{"compound": "V_Si on Si-terminated C40-NbSi2(10-11)", "system": "ideal truncation of the bulk crystal", "method": "RPBE", "remark": "not checked against measurements; its lowest form is 2 × Si vacancy plus Si adatom; may depend on the cell's size; may not be converged with the cell's size; uses lower magnetic states in which it wasn't relaxed; another, rearranged cut of this plane is lower; this ideal face wouldn't be stable in equilibrium", "E_f^eff at 300 °C (relative to stoichiometric bulk) [eV]": -0.47}